{"formula": "a-Ga2O3", "case": "Ga atom (neighbours O at 1.89, 1.90, 1.91, 1.95 and 1.99 Å; nearest metal Ga at 2.85 Å; 4.05 Å from the defect) at an O vacancy (charge +1; the missing O was bonded to 3 Ga; nearest metals Ga at 1.7 Å, Ga at 1.7 Å, Ga at 2.5 Å, Ga at 3.1 Å and Ga at 3.1 Å)", "xc": "LAK on r2SCAN geometries", "remark": "not checked against measurements; a learned potential made the glass; the isotropic part lacks core polarization; this form is never the stable one in HSE06", "isotropic ⁶⁹Ga hyperfine coupling [MHz]": 48.5, "principal ⁶⁹Ga hyperfine value (smallest in size) [MHz]": 46.3, "principal ⁶⁹Ga hyperfine value (middle in size) [MHz]": 46.6, "principal ⁶⁹Ga hyperfine value (largest in size) [MHz]": 52.5}